With PBEsol ΔSCF on r²SCAN geometries, we obtain for an O atom (bonded to 2 Al at 1.79 to 1.93 Å and 2 W at 2.25 to 2.27 Å; 1.9 Å into the amorphous Al2O3 from the electrode's outer plane) in a stack of amorphous Al2O3 between W(110) electrodes with 6.2 more O per nm² (remark: atoms' shifts narrowly missed their lab check; one small model of the interface; the stack has a lower, rebuilt form; the oxide's binding energies are probably too high) a core-level O 1s binding energy (from the Fermi level, calibrated to one measured line) of 531.31 eV.
With ωB97X-D3(BJ), we obtain for gaseous ZrCp2Me (name: bis(cyclopentadienyl)(methyl)zirconium) a Hirshfeld charge on the Zr atom of 0.39 e, a Hirshfeld charge on each cyclopentadienyl ligand of -0.06 e, a Hirshfeld charge on the methyl ligand of -0.27 e, a Hirshfeld spin population on the Zr atom of 0.77, a Hirshfeld spin population on each cyclopentadienyl ligand of 0.11 and a Hirshfeld spin population on the methyl ligand of 0.02.
With ωB97X-D3(BJ), we obtain for the gas-phase ligand exchange Ir(acac)(CO)2 + Zn(C2H5)2 → Ir(C2H5)(CO)2 + Zn(C2H5)(acac) (acac: acetylacetonate) a transition-state entropy at 298 K and 1 bar (relative to the separated reactants, singlet path) of -192.3 J/(mol K) and a zero-point contribution to the transition-state enthalpy (relative to the separated reactants, singlet path) of 1.3 kJ/mol.
With LAK on r²SCAN geometries, we obtain for a Ga atom (neighbours O at 1.83, 1.86, 1.86 and 1.88 Å; nearest metal Zn at 3.08 Å; 4.58 Å from the defect) at an O vacancy (charge +1; the missing O was bonded to 1 In and 3 Zn; nearest metals Zn at 1.9 Å, Zn at 2.1 Å, In at 2.1 Å, Zn at 2.5 Å and Ga at 3.3 Å) in a-InGaZnO4 (remark: a learned potential made the glass; it may ionize in a larger cell; this form is never the stable one in HSE06) a net s spin on the atom (in its PAW sphere) of 0.007 electrons, a net p spin on the atom (in its PAW sphere) of 0.005 electrons and a net d spin on the atom (in its PAW sphere) of 0.001 electrons.
Calculations on the reaction Al(N(CH3)2)2F* → Al(N(CH3)2)2* + F* on Al-terminated γ-TiAl(110) with rev-vdW-DF2 yield a Al-F distance in the transition state (breaking bond) of 3.23 Å, a magnitude of the transition state's imaginary frequency (rigid slab) of 112 cm-1, a net Bader charge on the adsorbate in the transition state of -1.71 e and a zero-point correction to the forward barrier of -0.03 eV.
With DD-RSH-CAM, we obtain for Ta at the Sn position in alpha-tin monoxide in No. 129 a distance from the Ta atom to its nearest neighbour, O (charge +2) of 1.93 Å, a displacement of the Ta atom from the lattice site (charge +2) of 0.34 Å, a distance from the Ta atom to its nearest neighbour, O (charge +1) of 1.94 Å and a displacement of the Ta atom from the lattice site (charge +1) of 0.45 Å.
With HSE06-D3(BJ)//r²SCAN+rVV10, we obtain for the reaction (O)2AlMe* + H2O → (O)2Al(OH)* + CH4 (co-reactant's ligand exchange; following O-H* + AlMe3 → O-AlMe2* + CH4 and then O-H* + O-AlMe2* → (O)2AlMe* + CH4; the grafted Al is bonded to one Al, two O and one OH of the surface) on hydroxylated α-Al2O3(0001), with 15.3 bridging OH per nm² (1.37 nm² cell) (remark: r2SCAN+rVV10 missed its lab check on barriers; a higher saddle may lie on the way) an activation barrier (from the adsorbed state) of 1.20 eV, a transition-state energy (relative to the separated reactants) of 0.55 eV and a reverse barrier (from the adsorbed products) of 1.60 eV.
With PBE0-D3(BJ)/SMD//B3LYP-D4, we obtain for the aqueous oxidation of the Si-Si bond of Si(BH3⁻)(SiH3)(OH)-SiH3 (a cluster model of silicon with boron) by HO2⁻ (microsolvated by 3 additional H2O, c(etchant) = 1 mol/L, oxidation in multiple steps) (remark: this method missed its lab check; continuum solvation is poor at so high a charge) a Gibbs energy barrier at 25 °C (largest rise from the reactants or any minimum reached first) of 54.0 kJ/mol and a log10 of the Eyring rate per bond in s⁻¹ (25 °C, 1 mol/L of etchant) of 3.3.
With rev-vdW-DF2, we obtain for NiCp adsorbed on Al/Ni-terminated NiAl(110) precovered with 1.8 Ni(Cp) per nm² (surface cell area 1.64 nm²) a shortest bond from adsorbate Ni to surface Ni of 2.40 Å, a shortest bond from adsorbate Ni to surface Al of 2.45 Å, a longest Ni-C bond length within the adsorbate of 2.13 Å and a C-C bond length within the adsorbate of 1.43 Å.
With RPBE, we obtain for the Σ7 (321)[-111] symmetric tilt grain boundary in bcc Nb (remark: not checked against measurements; the work of separation may be too high) a work of separation of 3.32 J/m².
Calculations on a C atom (bonded to H, O and 2 C) of intact adsorbed iPrOH on bare NiSi(010), in the setting Pnma, whose b is the shortest axis (coverage 0.89 per nm²) with r²SCAN+rVV10 (remark: the thin slab distorts; the surface is metastable, as it has a lower form) yield a bond length C-H of 1.10 Å, a bond length C-O of 1.50 Å, a bond length C-C of 1.51 Å and a height above the adsorbate-free surface's top heavy atom of 2.8 Å.
With PBE0-D3(BJ)//ωB97X-D3(BJ), we obtain for electron-impact ion-pair formation from gas-phase ClF3 giving ClF2⁺ and F⁻ (remark: not checked against measurements) a thermochemical threshold energy at 0 K of 9.57 eV.
With HSE06, we obtain for polar orthorhombic (Pca21) ZrO2 with Ca on 6.25% of the cation sites and W on 6.25% of the cation sites (stress-free, one quasi-random Zr28Ca2W2O64 cell, single domain, axis 1 the long one and 3 along the polarization as counted from fluorite) (remark: not checked against measurements) a piezoelectric constant d33 of -2.2 pm/V, a piezoelectric constant d31 of -9.2 pm/V, a piezoelectric constant d32 of -2.5 pm/V, a piezoelectric constant d15 of -6.2 pm/V, a piezoelectric constant d24 of 7.5 pm/V and a piezoelectric constant d33,f of a clamped film (along c) of -4.81 pm/V.
With r2SCAN, we obtain for cleavage along a (111) plane doped with Ti at Cu sites in Cu (copper) in No. 225 (titanium sheet concentration 4.52/nm², equivalent to 1 in every 4 primitive planar cells, neutral supercell, split at an interlayer distance of 2.06 Å) a rigid separation energy (at a rigid opening of 2.2 Å) of 2.854 J/m² and a rigid separation energy (rigidly separated, far apart) of 3.116 J/m².
With DD-PBE0, we obtain for a-In-Ga-Zn-O (In:Ga:Zn = 1:3:6) containing an O_i defect (at a site where it rests at charge 0 as a peroxide ion, with O bonded to Ga at 1.94 Å, Ga at 1.97 Å, Zn at 2.35 Å, and O bonded to Zn at 2.06 Å, Zn at 2.32 Å, Zn at 2.49 Å, Fermi level at the conduction band minimum, against ½O2) (remark: a learned potential made the glass; not checked against measurements, and a related check on crystals missed; a single hole may be bound too weakly; one site in one model; a lower form of another sort isn't counted) a formation energy (charge -1) of -0.25 eV.
Calculations on Rh at the Zn position in B4 zinc oxide (total magnetic moment 1 μB for q = +2 and 2 μB for q = +1) with DD-r²SCAN (remark: such values missed their lab check) yield a vertical emission energy if radiative (electron capture at charge +2) of 1.23 eV, a vertical photoionization energy (electron release from charge +1) of 3.28 eV, a vertical emission energy if radiative (hole capture at charge +1) of 0.07 eV and a vertical photoionization energy (hole release from charge +2) of 2.12 eV.